Simulation summary

## a-HfSiO4–Ti3Ta interface
r2SCAN results
remark: a learned potential made the glass; this method failed a lab check: effective work function on HfO₂
WF_eff: 4.16 eV

## a-HfSiO4–Mg3Si interface
r2SCAN results
remark: a learned potential made the glass; this method failed a lab check: effective work function on HfO₂
WF_eff: 3.57 eV

## a-HfO2–TaZr interface
r2SCAN results
remark: a learned potential made the glass; this method failed a lab check: effective work function on HfO₂
WF_eff: 3.56 eV

## Lu3Ta on amorphous HfO2
r2SCAN results
remark: a learned potential made the glass; this method failed a lab check: effective work function on HfO₂
WF_eff: 3.38 eV

## a-Al2O3–CuIr interface
r2SCAN results
remark: a learned potential made the glass; this method failed a lab check: effective work function on HfO₂
WF_eff: 4.52 eV

## MnW on amorphous SiO2
r2SCAN results
remark: a learned potential made the glass
WF_eff: 4.20 eV
vacuum work function of the separated metal slab: 4.21 eV
work of separation with slabs frozen at the interface geometry: 2.10 J m⁻²

## a-HfO2–Al3Ta interface
r2SCAN results
remark: a learned potential made the glass; this method failed a lab check: effective work function on HfO₂
WF_eff: 3.57 eV

## a-SiO2–IrMo interface
r2SCAN results
remark: a learned potential made the glass
WF_eff: 4.36 eV
vacuum work function of the separated metal slab: 4.37 eV
work of separation with slabs frozen at the interface geometry: 1.45 J m⁻²

## a-Al2O3–GaSi interface
r2SCAN results
remark: a learned potential made the glass; this method failed a lab check: effective work function on HfO₂
WF_eff: 3.90 eV

## a-SiO2–PtZr interface
r2SCAN results
remark: a learned potential made the glass
WF_eff: 3.66 eV
vacuum work function of the separated metal slab: 3.44 eV
work of separation with slabs frozen at the interface geometry: 1.83 J m⁻²

## a-ZrO2–HfMo interface
r2SCAN results
remark: a learned potential made the glass; this method failed a lab check: effective work function on HfO₂
WF_eff: 3.74 eV

## a-ZrO2–Hf3Zr interface
r2SCAN results
remark: a learned potential made the glass; this method failed a lab check: effective work function on HfO₂
WF_eff: 3.70 eV

## a-ZrO2–Pb interface
r2SCAN results
remark: a learned potential made the glass; this method failed a lab check: effective work function on HfO₂
WF_eff: 4.13 eV

## Sn3Nb on amorphous Al2O3
r2SCAN results
remark: a learned potential made the glass; this method failed a lab check: effective work function on HfO₂
WF_eff: 4.26 eV

## a-ZrO2–Re3Pt interface
r2SCAN results
remark: a learned potential made the glass; this method failed a lab check: effective work function on HfO₂
WF_eff: 4.38 eV

## a-Al2O3–TaW interface
r2SCAN results
remark: a learned potential made the glass; this method failed a lab check: effective work function on HfO₂
WF_eff: 3.75 eV

## a-HfO2–SbTi interface
r2SCAN results
remark: a learned potential made the glass; this method failed a lab check: effective work function on HfO₂
WF_eff: 3.88 eV

## a-SiO2–Cu3Co interface
r2SCAN results
remark: a learned potential made the glass
WF_eff: 4.13 eV
vacuum work function of the separated metal slab: 4.32 eV
work of separation with slabs frozen at the interface geometry: 0.529 J m⁻²

## MgSr on amorphous Al2O3
r2SCAN results
remark: a learned potential made the glass; this method failed a lab check: effective work function on HfO₂
WF_eff: 3.27 eV

## a-SiO2–Lu3W interface
r2SCAN results
remark: a learned potential made the glass
WF_eff: 3.25 eV
vacuum work function of the separated metal slab: 2.95 eV
work of separation with slabs frozen at the interface geometry: 3.17 J m⁻²

## a-SiO2–BaIn interface
r2SCAN results
remark: a learned potential made the glass
WF_eff: 2.87 eV
vacuum work function of the separated metal slab: 2.25 eV
work of separation with slabs frozen at the interface geometry: 2.12 J m⁻²

## SbZr on amorphous ZrO2
r2SCAN results
remark: a learned potential made the glass; this method failed a lab check: effective work function on HfO₂
WF_eff: 3.86 eV

## PtSb on amorphous SiO2
r2SCAN results
remark: a learned potential made the glass
WF_eff: 4.43 eV
vacuum work function of the separated metal slab: 4.46 eV
work of separation with slabs frozen at the interface geometry: 0.032 J m⁻²

## a-ZrO2–BaCu interface
r2SCAN results
remark: a learned potential made the glass; this method failed a lab check: effective work function on HfO₂
WF_eff: 3.56 eV

## a-HfO2–Ni3Zr interface
r2SCAN results
remark: a learned potential made the glass; this method failed a lab check: effective work function on HfO₂
WF_eff: 3.92 eV

## a-SiO2–AuTl interface
r2SCAN results
remark: a learned potential made the glass
WF_eff: 3.58 eV
vacuum work function of the separated metal slab: 3.50 eV
work of separation with slabs frozen at the interface geometry: 0.130 J m⁻²

## a-HfO2–La3Mg interface
r2SCAN results
remark: a learned potential made the glass; this method failed a lab check: effective work function on HfO₂
WF_eff: 3.32 eV

## a-HfO2–MnPb interface
r2SCAN results
remark: a learned potential made the glass; this method failed a lab check: effective work function on HfO₂
WF_eff: 4.08 eV

## a-SiO2–MgMo interface
r2SCAN results
remark: a learned potential made the glass
WF_eff: 3.41 eV
vacuum work function of the separated metal slab: 3.34 eV
work of separation with slabs frozen at the interface geometry: 1.39 J m⁻²

## a-Al2O3–Ru3Mo interface
r2SCAN results
remark: a learned potential made the glass; this method failed a lab check: effective work function on HfO₂
WF_eff: 4.45 eV

## a-Al2O3–AgSi interface
r2SCAN results
remark: a learned potential made the glass; this method failed a lab check: effective work function on HfO₂
WF_eff: 4.13 eV

## a-SiO2–BiSc interface
r2SCAN results
remark: a learned potential made the glass
WF_eff: 3.56 eV
vacuum work function of the separated metal slab: 3.51 eV
work of separation with slabs frozen at the interface geometry: 0.781 J m⁻²